SiI2/CoSi2(111) (Si-terminated) / RPBE//rev-vdW-DF2 (remark: the same calculation in rev-vdW-DF2 missed its lab check) / adsorption energy (negative if bound) -1.61 eV / formation energy (against HI(g), SiH4(g) and H2(g)) -1.64 eV
amorphous InGaZnO_x (In/Ga/Zn molar ratio 2/3/1), O atom (bonded to 2 In and 2 Ga; 3.81 Å from the defect) at an O vacancy holding one H (charge -1; as H on metal; the missing O was bonded to 2 In and 1 Ga; nearest metals Ga at 1.8 Å, In at 2.2 Å, In at 2.2 Å, Ga at 3.4 Å and In at 3.5 Å) / LAK on r²SCAN geometries (remark: such values missed their lab check; a learned potential made the glass; it may ionize in a larger cell; metals trap two of the electrons, and in HSE06 such forms are almost never as stable as charge +1; includes a lasting rearrangement of the glass; the sign means little, as η is near 1) / quadrupole coupling C_Q of ¹⁷O 2.25 MHz
the gas-phase dissociative ionization e⁻ + AlMe(nBu) → Al(nBu)⁺ + CH3 + 2 e⁻ / CCSD(T)//ωB97X-D3(BJ) (remark: not checked against measurements) / thermochemical threshold energy at 0 K 9.17 eV
the reaction RuCl(CO)* → Ru(CO)* + Cl* on Ru(0001) / RPBE//rev-vdW-DF2 / activation barrier from the adsorbed reactant 0.41 eV
reactant complex of the gas-phase reaction HfCpCl3 + C6H5OH → Hf(OC6H5)Cl3 + CpH, singlet; second reactant: a molecular model of a phenolic hydroxyl; surface modeled: an oxidised carbon mask, or a resist / PBE0-D3(BJ)//ωB97X-D3(BJ) (remark: not checked against measurements) / enthalpy at 298 K relative to the separated reactants -32.4 kJ/mol
a-HfO2 (initially 6.7 OH/nm²) with 5.0 OH/nm² replaced by F, 1.20 nm^2 surface supercell / r²SCAN+rVV10 (remark: a rebuilt layer, which a real surface needn't reach; one patch of a glass that a learned potential made) / mean Bader charge (added F bonded to 2 Hf) -0.77 e / mean F-Hf bond length (added F bonded to 2 Hf) 2.141 Å
tetragonal (P42/nmc) Hf0.5Zr0.5O2 doped with 9.38 at.% Ti (cation basis), fully relaxed, single Zr15Hf14Ti3O64 SQS / PBEsol (remark: the same calculation in r2SCAN+rVV10 missed its lab check; the tetragonal cell is distorted, and is tetragonal only on average) / mean static permittivity (at fixed strain) 36.3 / lowest principal static permittivity (at fixed strain) 19.7 / middle principal static permittivity (at fixed strain) 36.1 / highest principal static permittivity (at fixed strain) 53.0
gas-phase dissociative ionization e⁻ + InCl(NMe2)2 → InCl(NMe2) + NMe2⁺ + 2 e⁻ / ωB97M-V//ωB97X-D3(BJ) (remark: not checked against measurements; a ground state's spin is unsure; the ion is taken intact, though it has a lower isomer) / thermochemical threshold energy at 0 K 11.03 eV
short-circuited Ru(0001)/Hf0.5Zr0.5O2(111)/Ru(0001) capacitor with a polar Pca2_1 film, 6 cation planes thick, ordered alloy, hcp Ru strained to fit the film, abrupt single-domain model, polarization counted from cubic fluorite, with Ta in place of all the outermost cations and 1/2 O added for each outermost cation at its top interface, polarized away from the top interface / RPBE on r²SCAN+rVV10 geometries (remark: not checked against measurements) / out-of-plane electric field in the film (negative if it opposes the polarization) 5.4 MV/cm
Cu (space group Fm-3m), (7 7 -1) free surface, unreconstructed (110) vicinal / r²SCAN+rVV10 on rescaled PBEsol geometries (remark: not checked against measurements) / surface energy 2.09 J/m²
amorphous Al2O3 film surface with an areal OH density of 7.2/nm², reaction imidazole → N2C3H3* + H* (by N-H scission), simulation cell cross-section 1.11 nm² / r²SCAN+rVV10 (remark: one patch of a glass that a learned potential made; the slab has a lower form) / Bader charge of the reacting Al atom at the transition state 2.58 e / Bader charge of the reacting O atom at the transition state -1.32 e / Bader charge of the reacting H atom at the transition state 0.63 e
amorphous Al3O3N, reaction Al-O + H2O → Al-OH + H-O of one molecule with one Al-O bond, at one 1.85 Å bond picked for a low transition state, with the attacked Al bonded to 4 O and 1 N, and the leaving O to 3 Al at angles of 132° and 139° to the bond / r²SCAN+rVV10 (remark: a learned potential made the glass; other bonds change too) / zero-point correction to the energy of the molecule beside the bond before it reacts (relative to the free gas and the empty glass) 0.15 eV / zero-point correction to the reaction energy (from the free gas and the empty glass) 0.16 eV
cubic SrTiO3, Sb_{Sr} center / DD-RSH-CAM (remark: this charge state isn't settled) / distance from the Sb atom to its nearest neighbour, O (charge +3) 2.02 Å / displacement of the Sb atom from the lattice site (charge +3) 0.69 Å / distance from the Sb atom to its nearest neighbour, O (charge +1) 2.09 Å / displacement of the Sb atom from the lattice site (charge +1) 0.72 Å
gaseous MoH6, name: molybdenum hexahydride / ωB97M-V//ωB97X-D3(BJ) / Mo 4d share of the extra electron's orbital in the relaxed anion 85 % / H 1s share of the extra electron's orbital in the relaxed anion 9 % / Mo 5s share of the extra electron's orbital in the relaxed anion 4 % / root-mean-square radius of the extra electron's orbital in the relaxed anion 1.4 Å
amorphous InGaZnO_x (In/Ga/Zn molar ratio 2/1/2), In atom (bonded to 5 O at 2.09 to 2.22 Å), undefected host, quenched structure no. 1 / LAK on r²SCAN geometries (remark: such values missed their lab check, which had only other elements; a learned potential made the glass) / quadrupole coupling C_Q of ¹¹⁵In 180 MHz
Si_3≡C• defect near the interface of SiO2 on the polar faces of 4H-SiC, d = 0.9 Å into 4H-SiC, interface 2: SiO2/C-face 4H-SiC(000-1) / HSE06 (remark: one site in one model; this method failed its lab check) / transition level above valence band of 4H-SiC (0/-1) 1.84 eV